Simulation summary

Q: What does r2SCAN+U give for MoLi2OF5 (No. 8)?
A: The magnetisation is 0.12 T.

Q: What does r2SCAN give for CdPtEu (No. 62)?
A: The bulk modulus is 76 GPa.

Task: estimate the r2SCAN result for AlIr4Ca2Ge3 (No. 115).
Answer: resistivity times mean free path along worst axis 30.5 ×10⁻¹⁶ Ω m²

Task: estimate the r2SCAN shifted to the HSE06 gap result for Hg2NaIO6 (No. 148).
Answer: refractive index at long wavelengths 2.08, electronic permittivity 4.33, refractive index at 589 nm 2.17, birefringence at long wavelengths 0.123, birefringence at 589 nm 0.150 and onset of direct absorption at 1 per μm 3.08 eV

Task: estimate the r2SCAN result for Ga10Ba7 (No. 166).
Answer: magnetisation 0.018 T and spin polarisation at Fermi level 5 %

Task: estimate the r2SCAN result for ScCu2AgGa2 (P-3m1).
Answer: resistivity times mean free path along worst axis 11.4 ×10⁻¹⁶ Ω m²

Task: estimate the r2SCAN result for Ga9Ir3Eu2 (No. 63).
Answer: mean Bader basin volume (Eu) 17.9 Å³, mean Bader basin volume (Ir) 22.6 Å³ and mean Bader basin volume (Ga) 15.0 Å³

Task: estimate the r2SCAN+rVV10 result for ScLaSb (No. 129).
Answer: interband ε2 (0.5 eV) 33, interband ε2 (0.75 eV) 24, interband ε2 (1 eV) 18, interband ε2 (1.25 eV) 14, interband ε2 (1.5 eV) 13 and interband ε2 (2 eV) 11

Task: estimate the r2SCAN+rVV10 result for Bi4Pt3RhBa2 (No. 115).
Answer: mean Bader basin volume (Ba) 26.4 Å³, mean Bader basin volume (Rh) 23.0 Å³, mean Bader basin volume (Pt) 26.7 Å³ and mean Bader basin volume (Bi) 25.5 Å³

Q: What does r2SCAN shifted to the HSE06 gap give for CdLi4Ge2S7 (No. 9)?
A: The onset of direct absorption at 1 per μm is 3.77 eV, the calculated onset above band gap is 0.04 eV, the onset of direct absorption at 10 per μm is 4.08 eV, the direct absorption at 589 nm is 0.00 per μm and the efficiency of an ideal solar cell 0.5 μm thick by direct absorption is 0.3 %.

Task: estimate the r2SCAN result for Pt5ZrMg2 (No. 139).
Answer: interband ε2 (0.5 eV) 24, interband ε2 (0.75 eV) 25, interband ε2 (1 eV) 26, interband ε2 (1.25 eV) 22, interband ε2 (1.5 eV) 20 and interband ε2 (2 eV) 28

Q: What does r2SCAN give for PdAu2Al2 (Cmc21)?
A: The states at the Fermi level is 0.29 per eV per atom.

Q: What does r2SCAN give for AlRhCoMn (No. 216)?
A: The electrons per atom (filled shells, Al 3p) is 2.5 and the band centre from the Fermi level (filled shells, Al 3p) is -3.77 eV.

Q: What does r2SCAN+U give for Ca2MgPuO6 (P21/c)?
A: The mean Bader basin volume (Ca) is 11.8 Å³, the mean Bader basin volume (Mg) is 4.7 Å³, the mean Bader basin volume (Pu) is 13.4 Å³ and the mean Bader basin volume (O) is 14.1 Å³.

Q: What does r2SCAN give for AgPd3B (No. 38)?
A: The elastic constant (C11) is 195 GPa, the elastic constant (C12) is 117 GPa, the elastic constant (C13) is 140 GPa, the elastic constant (C22) is 231 GPa, the elastic constant (C23) is 124 GPa and the elastic constant (C33) is 179 GPa.

Q: What does r2SCAN give for Re2BiO6 (No. 15)?
A: The bulk modulus is 163 GPa.

Task: estimate the r2SCAN result for Pt2Ni5Fe2 (No. 12).
Answer: plasma frequency 5.45 eV, rms Fermi velocity 4.33 ×10⁵ m/s, resistivity times mean free path 9.41 ×10⁻¹⁶ Ω m², lowest plasma frequency 4.69 eV, highest plasma frequency 6.60 eV and resistivity times mean free path along best axis 5.66 ×10⁻¹⁶ Ω m²

Q: What does r2SCAN+rVV10 give for InHf4Te8 (R-3m)?
A: The formation energy is -0.86 eV per atom.

Q: What does r2SCAN give for GaNbNi2 (No. 194)?
A: The interband ε2 (3 eV) is 25 and the interband ε2 (5 eV) is 8.8.

Q: What does r2SCAN+U give for NaNpMo2O8 (I-4)?
A: The magnetisation is 0.29 T.

Q: What does r2SCAN give for AlZnAuPd (No. 99)?
A: The wavelength (dip in reflectance) is 520 nm and the reflectance (dip in reflectance) is 44 %.

Task: estimate the r2SCAN result for Y6Ca13F43 (No. 146).
Answer: elastic constant (C11) 142 GPa, elastic constant (C12) 69.1 GPa, elastic constant (C13) 62.3 GPa, elastic constant (C33) 150 GPa, elastic constant (C44) 45.1 GPa and elastic constant (C14) -1.2 GPa

Task: estimate the r2SCAN result for Ni4HfSc2Si4 (No. 71) (remark: metallic, and in good metals electrons carry most of the heat).
Answer: bulk over shear modulus 1.50, longitudinal sound speed 6.79 km/s, transverse sound speed 4.03 km/s, mean sound speed 4.47 km/s, Debye temperature 553 K and minimum lattice thermal conductivity 1.4 W/(m K)

Q: What does r2SCAN give for Ga4ZnCu3Ca2 (No. 115)?
A: The width of hyperbolic range is 0.00 eV and the mean interband ε2 from 800 to 2500 nm is 28.